First-principles data

beta-InSe in P63/mmc, start: HSE06, carriers: holes | G0W0@HSE06, with spin-orbit coupling where it matters, at 300 K | G0W0 hole density-of-states effective mass: 0.60 m0
AgBeAlTe<sub>3</sub> in Cc, monoclinic, start: r²SCAN, carriers: holes | G0W0@r2SCAN, with spin-orbit coupling where it matters, at 300 K | G0W0 hole density-of-states effective mass: 0.68 m0